## V$_{12}$Ge$_{3}$Sb in No. 47, gap: HSE06
an index that was given by hand results
remark: with an index that was given by hand
mask-induced best-focus difference between two pitches: 13.4 nm
thickness giving an optical density (OD) of 3 at a wavelength of 193 nm: 53 nm
contrast for dense lines and spaces on the mask: 92.2 %
film n at 193 nm: 1.01
optical constant k of the film at 193 nm: 2.13

## ZrNbB2 in Amm2
DFT (r2SCAN) results
modulus of rigidity (G): 172 GPa
tensile modulus: 410 GPa

## Fe$_{9}$O$_{10}$ in No. 2, gap: HSE06, wavelength: 496, thickness: 200
r2SCAN+U with independent particles and HSE06's gap, where absorption reaches 1 per μm results
remark: by direct transitions alone, 0.11 eV above the indirect gap
photon energy at α = 1 × 10⁴ cm⁻¹: 1.80 eV

## Fe6CuInN2 in Fm-3m
DFT (r2SCAN) results
cell volume per atom: 11.3 Å³/atom

## Sc4N3 in R-3m
DFT (r2SCAN) results
r2SCAN electron-phonon resistivity at 300 K in the lowest-resistivity direction, including any SOC correction: 16.67 μΩ cm

## Ca$_{4}$YSe$_{5}$ in No. 139
DFT (r2SCAN) results
√⟨v_F²⟩: 6.23 10⁵ m/s

## Nb$_{4}$AlC$_{2}$ in No. 63
DFT (r2SCAN) results
B$_{0}$: 215 GPa

## MgHgSi$_{2}$P$_{4}$ in No. 82, (100) surface plane
DFT (r2SCAN) results
surface energy γ: 1.01 J/m^2